Relaxed structures from a DFT study of the etch step *Ga + *OH + HF(g) → *Ga-F + H2O(g) (HF turning OH into H2O) on GaAs(110), with one OH on each top Ga and one H on each top As

They can include metastable forms and reference structures, such as a clean host or a free molecule. Learned potentials proposed many of the starting structures, and made any amorphous part.

A slab (As30FGa30H23O11), relaxed in r2SCAN+rVV10 with the first 42 atoms held:
95
Lattice="11.9803 0 0 0 11.2952 0 0 0 25" pbc="T T F"
H 0.693 4.458 6.005
H 4.683 4.457 6.003
H 8.671 4.458 6
H 0.688 10.106 6.002
H 4.677 10.106 6
H 8.676 10.107 6.001
O 3.862 4.509 6.504
O 7.853 4.507 6.505
O 11.853 4.505 6.507
O 3.858 10.156 6.505
O 7.857 10.155 6.505
O 11.848 10.156 6.504
H 2.028 2.266 6.864
H 6.022 2.264 6.863
H 10.014 2.266 6.864
H 2.027 7.912 6.863
H 6.022 7.912 6.863
H 10.016 7.911 6.863
Ga 0.007 5.607 7.942
Ga 4 5.609 7.94
Ga 7.993 5.608 7.941
Ga 0.006 11.257 7.94
Ga 3.999 11.257 7.94
Ga 7.994 11.256 7.94
As 2.003 1.36 8.065
As 5.997 1.359 8.065
As 9.991 1.36 8.066
As 2.004 7.007 8.065
As 5.997 7.007 8.065
As 9.991 7.006 8.065
Ga 1.995 2.848 10.015
Ga 5.989 2.847 10.014
Ga 9.982 2.848 10.015
As 0 4.254 9.992
As 3.993 4.253 9.988
As 7.986 4.253 9.988
Ga 1.995 8.495 10.015
Ga 5.989 8.495 10.014
Ga 9.983 8.493 10.014
As -0.001 9.901 9.988
As 3.993 9.901 9.988
As 7.987 9.9 9.988
Ga -0.001 0.002 11.993
Ga 3.995 0.008 11.985
Ga 7.984 0.002 11.99
As 1.996 1.418 11.996
As 5.992 1.418 12
As 9.983 1.419 11.99
Ga 3.998 5.637 12.002
Ga 7.981 5.647 11.992
Ga 0 5.657 11.989
As 2.001 7.059 11.992
As 5.988 7.064 11.993
As 9.98 7.064 11.994
Ga 5.996 2.818 14.006
Ga 1.992 2.853 13.975
Ga 9.983 2.875 13.95
As 4.003 4.24 14.012
As 0.003 4.267 13.992
As 7.975 4.257 14
Ga 1.988 8.489 13.972
Ga 6 8.489 13.974
Ga 9.978 8.492 13.976
As 3.994 9.88 13.971
As 7.988 9.905 13.996
As 11.978 9.902 14.001
As 1.988 1.363 15.929
As 9.992 1.408 15.893
As 2.006 7.005 15.921
As 5.997 7.021 15.933
As 9.988 7.009 15.929
As 6.014 1.308 15.963
Ga 0.002 5.612 16.046
Ga 3.979 11.26 15.977
Ga 11.955 11.273 16.041
Ga 4.006 5.611 16.052
Ga 7.99 5.613 16.052
Ga 8.051 11.237 16.062
H 2.045 2.268 17.13
H 10.024 2.304 17.101
H 2.028 7.919 17.117
H 6.004 7.937 17.128
H 10.002 7.919 17.127
H 5.991 2.222 17.158
F 3.824 10.132 17.35
O 3.87 4.503 17.481
O 7.837 4.492 17.468
O 11.862 4.492 17.468
O 8.168 10.102 17.461
O 11.704 10.193 17.48
H 9.041 10.149 17.869
H 0.692 4.472 17.987
H 4.679 4.475 18.003
H 8.633 4.467 18.009
H 0.508 10.106 18.031
